Task: estimate the optB88-vdW//rev-vdW-DF2 result for the reaction MoOF4* + H* → MoOF3* + HF* on Mo(110) precovered with 10.7 H per nm² (1.12 nm² cell) (remark: the same calculation in rev-vdW-DF2 missed its lab check on clean surfaces' barriers; the barrier may be too high, as the path starts above the reactants' lowest state; the clean surface's value is doubtful; the barrier may be too low, as DFT didn't follow the whole path).
Answer: energy of the transition state less that on the clean surface, both relative to the gas 0.96 eV